According to r2SCAN+rVV10, cubic LaGa6 [Pm-3m, No. 221] (remark: doubtful: the average over energy may be far from the value at the Fermi level itself, and can even change the other way) has a mean density of states in a window of roughly ±0.2 eV centred on EF of 2.570 states/eV per atom.
At the LDA level, a two-dimensional structure of Ta2PdS6 (+0.8% biaxial strain in its plane) shows a mean density of states in a window of roughly ±0.2 eV centred on EF of 0.159 states/eV per atom, an E_strained − E_unstrained of 1.490 meV atom⁻¹ and an avg. in-plane σ2D (tension > 0) of 0.947 N/m.
At the PBE level, TiSi [Cmmm] (+1.6% biaxial strain in the (010) plane) shows a mean density of states in a window of roughly ±0.2 eV centred on EF of 0.540 states/eV per atom, an E_strained − E_unstrained of 3.717 meV atom⁻¹ and an average in-plane stress (tensile positive) of 2.648 GPa.
According to r2SCAN, FeNiB2 [I-4m2] has a mean density of states in a window of roughly ±0.2 eV centred on EF of 0.462 states/eV per atom, a spin polarization ratio near the Fermi energy of 14.76 % and a maximum local spin moment of 1.630 μB.
At the rSCAN level, tetragonal RuNiZnSn [P4mm, No. 99] (on the lattice of FeNiZnSn) shows a mean density of states in a window of roughly ±0.2 eV centred on EF of 0.611 states/eV per atom and a mean magnitude of the group velocity on the Fermi surface of 4.128 10⁵ m/s.
At the PBE level, cubic Mg3Hg [Pm-3m, No. 221] (on the lattice of Mg3In) shows a mean density of states in a window of roughly ±0.2 eV centred on EF of 0.413 states/eV per atom, a G_VRH of 15.01 GPa, an E_Hill of 38.92 GPa, a C11 of 50.07 GPa, a C12 of 22.77 GPa and a C44 of 15.99 GPa.
At the PW91 level, rhombohedral Hf3TiN4 [R-3m, No. 166] (+0.8% biaxial strain in the (10-10) plane) shows a mean density of states in a window of roughly ±0.2 eV centred on EF of 0.333 states/eV per atom.
According to PBE, tetragonal La2ScFeO6 [P4/mmm, No. 123] has a mean density of states in a window of roughly ±0.2 eV centred on EF of 0.397 states/eV per atom, a spin polarization ratio near the Fermi energy of -78.81 % and a maximum local spin moment of 2.033 μB.
According to PBE, tetragonal Ba2RuTaO6 [P4/mmm, No. 123] (+3.6% biaxial strain in the (001) plane) has a mean density of states in a window of roughly ±0.2 eV centred on EF of 0.275 states/eV per atom, a spin polarization ratio near the Fermi energy of -55.01 % and a maximum local spin moment of 0.741 μB.
At the AM05 level, AuCu3-type LaBi3 shows a mean density of states in a window of roughly ±0.2 eV centred on EF of 0.553 states/eV per atom.
According to PW91, B2 HfRu [Pm-3m] has a mean density of states in a window of roughly ±0.2 eV centred on EF of 0.234 states/eV per atom and a mean magnitude of the group velocity on the Fermi surface of 7.239 10⁵ m/s.
At the MS2 level, hexagonal InVP2I2 [P-6m2, No. 187] (+1% biaxial strain in the (0001) plane) shows a mean density of states in a window of roughly ±0.2 eV centred on EF of 0.400 states/eV per atom.